Calculated properties

[r2SCAN meta-GGA] BaMg₄In₂ (space group No. 136): D(EF) = 0.61 per eV per atom
[r2SCAN meta-GGA] YPd₂Cu (space group No. 139): D(EF) = 0.28 per eV per atom
[r2SCAN meta-GGA] ScHf4Zr3N8 (space group R-3m): D(EF) = 0.30 per eV per atom
[r2SCAN meta-GGA] Pd₄AlGe (space group No. 26): D(EF) = 0.22 per eV per atom
[r2SCAN meta-GGA] ZrPt₆Zn (space group No. 123): D(EF) = 0.66 per eV per atom
[r2SCAN meta-GGA] Sc₂CrRu₅B₂ (space group No. 127): D(EF) = 0.61 per eV per atom
[r²SCAN+U+rVV10] CsMn₂GeI₈ (space group No. 12): D(EF) = 0.14 per eV per atom
[r2SCAN meta-GGA] YbAs (space group Fm-3m): D(EF) = 2.26 per eV per atom
[r2SCAN meta-GGA] Y₂NiAu (space group No. 11): D(EF) = 0.61 per eV per atom
[r2SCAN meta-GGA] Ra3CoN3 (space group P63/m): D(EF) = 0.59 per eV per atom
[r2SCAN meta-GGA] ScNbGe (space group No. 129): D(EF) = 0.45 per eV per atom
[r2SCAN meta-GGA] CuSnP (space group P-6m2): D(EF) = 0.23 per eV per atom
[r2SCAN meta-GGA] Pt₂RhIn (space group No. 123): D(EF) = 0.84 per eV per atom
[r2SCAN meta-GGA] Sr₃AlSi₃ (space group No. 12): D(EF) = 0.24 per eV per atom
[r²SCAN+U] BaSrNiO₄ (space group No. 107): D(EF) = 0.59 per eV per atom
[r2SCAN meta-GGA] BaSrCuGeSi₂ (space group No. 69): D(EF) = 0.15 per eV per atom
[r2SCAN meta-GGA] Y₂Si₃ (space group No. 44): D(EF) = 0.26 per eV per atom
[r2SCAN meta-GGA] Mg3Rh2Pd (space group Cmmm): D(EF) = 0.38 per eV per atom
[r2SCAN meta-GGA] Y₄MgAg₃ (space group No. 47): D(EF) = 0.70 per eV per atom
[r2SCAN meta-GGA] Ni₁₂IrZn₃ (space group No. 123): D(EF) = 0.78 per eV per atom
[r2SCAN meta-GGA] RuPtAl₂ (space group No. 123): D(EF) = 0.14 per eV per atom
[r2SCAN meta-GGA] Y₂ZnIn₃ (space group No. 25): D(EF) = 0.45 per eV per atom
[r2SCAN meta-GGA] Ba₂Mg₁₂Al₇ (space group No. 147): D(EF) = 0.46 per eV per atom
[r2SCAN meta-GGA] LaZrIr (space group P4/nmm): D(EF) = 1.10 per eV per atom